As4In2Sr3 in No. 15; r2SCAN+rVV10; net magnetic moment: 0.00 μB per atom
AgLiTe2 in No. 62; r2SCAN+rVV10; net magnetic moment: 0.00 μB per atom